First-principles data

Cl₅Cs₄I₇Pb₄ (Pm, monoclinic) was studied in LDA (remark: doubtful: it includes the strain energy of another functional's geometry), where its E_mix (ref. CsPbI₃ and CsPbCl₃, both Pnma) equals 36.23 meV/atom. Within LDA, ClCsI₂Pb (Pmn2₁, orthorhombic) (remark: doubtful: it includes the strain energy of another functional's geometry) is found to have an E_mix (ref. CsPbI₃ and CsPbCl₃, both Pnma) of 14.22 meV/atom.